With DFT-r2SCAN, we obtain for BaSnO3 [P63/mmc] a ΔE_f of -2.4 eV atom⁻¹.

With r2SCAN+rVV10, we obtain for TaSi38BC40 [Pmm2, orthorhombic] a ΔE_f of -0.3 eV atom⁻¹.

With r2SCAN+rVV10, we obtain for CsSi2P3 [P-4m2, tetragonal] a ΔE_f of -0.4 eV atom⁻¹.

Calculations on Fe5Pd [P6/mmm] with DFT-r2SCAN yield a ΔE_f of 0.3 eV atom⁻¹.

With DFT-r2SCAN, we obtain for Ti11Mo5N15 [P4mm, tetragonal] a ΔE_f of -1.5 eV atom⁻¹.

Calculations on Pt2SbP3 [P21, monoclinic] with r2SCAN+rVV10 yield a ΔE_f of -0.6 eV atom⁻¹.

With DFT-r2SCAN, we obtain for LiScCuAl [F-43m] a ΔE_f of -0.4 eV atom⁻¹.

Calculations on Be4PoSe3 [Pm] with r2SCAN+rVV10 yield a ΔE_f of -0.7 eV atom⁻¹.

With r2SCAN+rVV10, we obtain for LiAl5As4Se2 [Pmc21] a ΔE_f of -0.8 eV atom⁻¹.

Calculations on RuZn2H6 [Fm-3m, cubic] with DFT-r2SCAN yield a ΔE_f of 0.0 eV atom⁻¹.

Calculations on Sc3CO2 [P-3m1, trigonal] with DFT-r2SCAN yield a ΔE_f of -2.5 eV atom⁻¹.

Calculations on Ba3PtZrSe4S2 [Cc] with DFT-r2SCAN yield a ΔE_f of -1.8 eV atom⁻¹.

With r2SCAN+rVV10, we obtain for NaSrSc2Zn6 [R3m, rhombohedral] a ΔE_f of -0.3 eV atom⁻¹.

Calculations on KDySe2 [R-3m, rhombohedral] with r2SCAN+rVV10 yield a ΔE_f of -2.1 eV atom⁻¹.

Calculations on Co4IrPt4 [C2/m, monoclinic] with DFT-r2SCAN yield a ΔE_f of 0.0 eV atom⁻¹.

With r2SCAN+rVV10, we obtain for zirconium nitride fluoride [R-3m, rhombohedral] a ΔE_f of -2.8 eV atom⁻¹.

With DFT-r2SCAN, we obtain for Hf6Mn7Cd8 [P-1] a ΔE_f of 0.0 eV atom⁻¹.

Calculations on CaCdMn11Al7Si11O44(AsO4) [P1, triclinic] with r2SCAN+U yield a ΔE_f of -2.8 eV atom⁻¹.

Calculations on LiCo4O8 [F-43m] with DFT-r2SCAN yield a ΔE_f of -1.3 eV atom⁻¹.

With r2SCAN+rVV10, we obtain for Al2Te2Se [C2221, orthorhombic] a ΔE_f of -0.7 eV atom⁻¹.

Calculations on LaScSe3 [Pnma, orthorhombic] with DFT-HSE06 yield a ΔE_f of -2.1 eV atom⁻¹.

With DFT-r2SCAN, we obtain for Ca4Pd4GeSb [C2/m, monoclinic] a ΔE_f of -0.9 eV atom⁻¹.

Calculations on CaEu2As4 [Fdd2, orthorhombic] with r2SCAN+rVV10 yield a ΔE_f of -1.2 eV atom⁻¹.

Calculations on AuIn7Ga24O48 [P1, triclinic] with DFT-HSE06 yield a ΔE_f of -1.8 eV atom⁻¹.

With r2SCAN+rVV10, we obtain for Pb4Bi5Te5 [Imm2, orthorhombic] a ΔE_f of -0.3 eV atom⁻¹.

With r2SCAN+rVV10, we obtain for PbZn5S6 [C2/m, monoclinic] a ΔE_f of -0.9 eV atom⁻¹.

Calculations on Li3InGa2O6 [C2/m, monoclinic] with r2SCAN+rVV10 yield a ΔE_f of -2.1 eV atom⁻¹.

Calculations on ZnAl2O4 spinel [Fd-3m] with r2SCAN+rVV10 yield a ΔE_f of -2.9 eV atom⁻¹. As measured, it has a formation enthalpy of -2071 kJ/mol (298 K).

Calculations on Y3CuSiS7 [P63, hexagonal] with DFT-HSE06 yield a ΔE_f of -1.7 eV atom⁻¹.

With DFT-r2SCAN, we obtain for NiPd [C2/m] a ΔE_f of 0.0 eV atom⁻¹.

Calculations on Sr2Mg2As2S [R-3m] with r2SCAN+rVV10 yield a ΔE_f of -1.5 eV atom⁻¹.

With r2SCAN+rVV10, we obtain for LiNbIrAl [F-43m, cubic] a ΔE_f of -0.7 eV atom⁻¹.